Computed values

crystal	case	theory	remark	thermodynamic threshold (T = 0 K) [eV]
gas-phase dissociative ionization e⁻ + MoOCl(OEt) → MoCl(OEt)⁺ + O + 2 e⁻	-	B2GP-PLYP-D3(BJ)//ωB97X-D3(BJ)	not checked against measurements	14.12
the gas-phase ion-pair formation e⁻ + FeCl(CO)3 → Fe(CO)3⁺ + Cl⁻ + e⁻	-	PBE0-D3(BJ)//ωB97X-D3(BJ)	not checked against measurements; a ground state's spin is unsure	6.99
gas-phase dissociative ionization e⁻ + SiMe3Cl → SiMe2Cl + CH3⁺ + 2 e⁻	-	B2GP-PLYP-D3(BJ)//ωB97X-D3(BJ)	not checked against measurements	13.64
the gas-phase dissociative electron attachment e⁻ + HfCl3(NC4H8) → HfCl3 + NC4H8⁻	ligand: pyrrolidino	r2SCAN-D4//ωB97X-D3(BJ)	not checked against measurements	3.54
the gas-phase dissociative ionization e⁻ + TiF4(py) → TiF3(py) + F⁺ + 2 e⁻	py: pyridine	B2GP-PLYP-D3(BJ)//ωB97X-D3(BJ)	not checked against measurements	22.72
the gas-phase dissociative ionization e⁻ + SiEtF3 → SiEtF2 + F⁺ + 2 e⁻	-	ωB97M-V//ωB97X-D3(BJ)	not checked against measurements	24.48
gas-phase dissociative electron attachment e⁻ + SeMe(SH) → SeMe⁻ + SH	-	PBE0-D3(BJ)//ωB97X-D3(BJ)	not checked against measurements	0.80
gas-phase dissociative electron attachment e⁻ + RuCpEt(CO) → RuEt(CO) + Cp⁻	-	ωB97M-V//ωB97X-D3(BJ)	not checked against measurements	2.32
gas-phase ion-pair formation e⁻ + ZnEt(SiMe3) → ZnEt⁻ + SiMe3⁺ + e⁻	-	ωB97M-V//ωB97X-D3(BJ)	not checked against measurements	8.17
gas-phase ion-pair formation e⁻ + Bi(OMe)2 → Bi(OMe)⁻ + OCH3⁺ (rearranged) + e⁻	-	PBE0-D3(BJ)//ωB97X-D3(BJ)	not checked against measurements	8.17
reaction Cr(CO)3(g) + e⁻ → Cr(CO)2⁺(g) + CO(g) + 2e⁻	-	PBE0-D3(BJ)//ωB97X-D3(BJ)	not checked against measurements; a ground state's spin is unsure	7.02
the gas-phase dissociative ionization e⁻ + Mo(CO)2(NH3) → Mo(CO)(NH3)⁺ + CO + 2 e⁻	-	r2SCAN-D4//ωB97X-D3(BJ)	not checked against measurements; a ground state's spin is unsure	7.69
fragmentation of gaseous Rh(CO)(PF3) into Rh(CO) and PF3⁻ upon electron capture	-	r2SCAN-D4//ωB97X-D3(BJ)	not checked against measurements	2.00
the gas-phase ion-pair formation e⁻ + C4H2 → CHCCC⁺ + H⁻ + e⁻	parent molecule: butadiyne	PBE0-D3(BJ)//ωB97X-D3(BJ)	not checked against measurements	14.82
gas-phase ion-pair formation e⁻ + SiMeF3 → SiMeF2⁺ + F⁻ + e⁻	-	r2SCAN-D4//ωB97X-D3(BJ)	not checked against measurements	11.38
the gas-phase ion-pair formation e⁻ + PO2Br → POBr⁺ + O⁻ + e⁻	-	B2GP-PLYP-D3(BJ)//ωB97X-D3(BJ)	not checked against measurements	14.06
dissociative electron attachment to gas-phase ReCl4 yielding Cl⁻ and ReCl3	-	B2GP-PLYP-D3(BJ)//ωB97X-D3(BJ)	not checked against measurements	-0.18
the gas-phase dissociative electron attachment e⁻ + SeO2(OH)2 → SeO2(OH)⁻ + OH	-	PBE0-D3(BJ)//ωB97X-D3(BJ)	not checked against measurements	-1.05
the gas-phase dissociative ionization e⁻ + MoCl4 → MoCl3⁺ + Cl + 2 e⁻	-	CCSD(T)//ωB97X-D3(BJ)	not checked against measurements	12.32
gas-phase dissociative electron attachment e⁻ + TiCl3(NMe2) → TiCl3 + NMe2⁻	-	B2GP-PLYP-D3(BJ)//ωB97X-D3(BJ)	not checked against measurements	2.92
the gas-phase dissociative electron attachment e⁻ + ReO3F → ReO3⁻ + F	-	CCSD(T)//ωB97X-D3(BJ)	not checked against measurements; some of this molecule's thresholds have a large triples correction	1.89
gas-phase dissociative electron attachment e⁻ + Ti(allyl)Cl3 → Ti(allyl)Cl2⁻ + Cl	-	ωB97M-V//ωB97X-D3(BJ)	not checked against measurements; a ground state's spin is unsure	1.86
fragmentation of gaseous ScH2(NH2) into ScH2 and NH2⁻ upon electron capture	-	ωB97M-V//ωB97X-D3(BJ)	not checked against measurements	3.68
gas-phase dissociative ionization e⁻ + BCl2(NHMe) → BCl2⁺ + NHMe + 2 e⁻	-	B2GP-PLYP-D3(BJ)//ωB97X-D3(BJ)	not checked against measurements	12.87
the gas-phase ion-pair formation e⁻ + WSF4 → WF4⁺ + S⁻ + e⁻	-	PBE0-D3(BJ)//ωB97X-D3(BJ)	not checked against measurements	11.75
gas-phase ion-pair formation e⁻ + GeH3(SMe) → GeH3⁺ + SMe⁻ + e⁻	-	r2SCAN-D4//ωB97X-D3(BJ)	not checked against measurements	9.47
gas-phase dissociative electron attachment e⁻ + CHF2CH2 → CH2=CF2 + H⁻	parent molecule: 2,2-difluoroethyl radical	PBE0-D3(BJ)//ωB97X-D3(BJ)	not checked against measurements	0.95
formation of the SiCl2(OH)⁺/OH⁻ ion pair in electron collisions with free SiCl2(OH)2 molecules	-	PBE0-D3(BJ)//ωB97X-D3(BJ)	not checked against measurements	11.44
gas-phase DEA reaction IrOCl3 + e⁻ → IrCl3⁻ + O	-	B2GP-PLYP-D3(BJ)//ωB97X-D3(BJ)	not checked against measurements; a ground state's spin is unsure	0.88
gas-phase ion-pair formation e⁻ + SiMe3Et → SiMe3⁺ + C2H5⁻ + e⁻	-	B2GP-PLYP-D3(BJ)//ωB97X-D3(BJ)	not checked against measurements	10.18
gas-phase ion-pair formation e⁻ + YH(vinyl)2 → YH(vinyl)⁺ + C2H3⁻ + e⁻	-	PBE0-D3(BJ)//ωB97X-D3(BJ)	not checked against measurements	8.57
gas-phase dissociative ionization e⁻ + GeH2(OMe)2 → GeH2(OMe) + OCH3⁺ (rearranged) + 2 e⁻	-	CCSD(T)//ωB97X-D3(BJ)	not checked against measurements	11.16